Computed values

CaLaPt2Si2 in P-3m1 by DFT-r2SCAN → states at the Fermi level per eV per atom of its element (Ca 3d) 0.41, states at the Fermi level per eV per atom of its element (La 5d) 0.93, states at the Fermi level per eV per atom of its element (La 4f) 0.13, states at the Fermi level per eV per atom of its element (Pt 5d) 0.46, states at the Fermi level per eV per atom of its element (Si 3p) 0.92
K3Sc2TiTe6 in C2/m by r²SCAN+rVV10 → electron mass (at 4° from a) 2.3 m_e, electron mass (along b) 2.5 m_e, electron mass (at 4° from the normal to the ab plane) 4.0 m_e
Bi2MnO6Zn in P4mm by r²SCAN+U → quadrupole coupling size (Zn) 14.9 MHz, highest NQR line (Zn) 4.47 MHz, field gradient Vzz (Mn) 6.15 ×10²¹ V/m², field gradient's asymmetry (Mn) 0.00, quadrupole coupling size (Mn) 49.1 MHz, highest NQR line (Mn) 14.7 MHz
CuF6GaTl in C2 by DFT-r2SCAN → nearest neighbours (Ga–F) 1.85 Å, nearest neighbours (Cu–F) 1.93 Å, nearest neighbours (Tl–F) 2.72 Å
GdCrCl6 in C2 by DFT-HSE06 → calculated least direct gap 4.17 eV
SrFe2Al10 in Cmcm by DFT-r2SCAN → nearest neighbours (Fe–Al) 2.54 Å, nearest neighbours (Al–Al) 2.57 Å, nearest neighbours (Sr–Al) 3.17 Å
Mg3PdAu4 in P4/mmm by DFT-r2SCAN → states at the Fermi level per eV per atom of its element (Pd 4d) 0.27, states at the Fermi level per eV per atom of its element (Au 5d) 0.059
Fe3Hf2Zr in P4/mmm by DFT-r2SCAN → states at the Fermi level per eV per atom of its element (Hf 5d) 0.20, states at the Fermi level per eV per atom of its element (Zr 4d) 0.22, states at the Fermi level per eV per atom of its element (Fe 3d) 0.30